[r²SCAN] La3Ru2Cu4 [C2/m, no. 12], (0 1 0) facet, film thickness 4.2 Å: D(E) averaged from about 0.2 eV below to about 0.2 eV above EF = 0.668 states/eV per atom
[HSE06] Ca2Pd2Bi [P4/mbm, no. 127], (1 0 0) facet, film thickness 3.9 Å: D(E) averaged from about 0.2 eV below to about 0.2 eV above EF = 0.423 states/eV per atom
[GGA-PBEsol] BaIrIn2 [R3m, no. 160], (11-20) facet, film thickness 7.0 Å: D(E) averaged from about 0.2 eV below to about 0.2 eV above EF = 0.455 states/eV per atom
[r2SCAN+SOC] Hf6GaBi2 [P-62m, no. 189]: D(E) averaged from about 0.2 eV below to about 0.2 eV above EF = 0.317 states/eV per atom
[r²SCAN] orthorhombic SrCuO2, (1 0 0) facet, film thickness 5.4 Å: D(E) averaged from about 0.2 eV below to about 0.2 eV above EF = 0.332 states/eV per atom
[GGA-PBEsol] Pd3S2 [R32], (0001) surface, 10.3 Å film: D(E) averaged from about 0.2 eV below to about 0.2 eV above EF = 0.567 states/eV per atom
[PBEsol+SOC] NaCrF6 [Fm-3m, no. 225]: D(E) averaged from about 0.2 eV below to about 0.2 eV above EF = 0.959 states/eV per atom, largest on-site spin moment = 0.967 μB, largest single-atom μ_orb (magnitude) = 0.115 μB
[GGA-PBEsol] Y3Cu4Zn2 [C2/m, no. 12]: D(E) averaged from about 0.2 eV below to about 0.2 eV above EF = 0.655 states/eV per atom